LiPdAu (P-4m2, tetragonal), 2 + 2 superlattice / GGA-PBEsol / volume per atom 17.5 Å^3/atom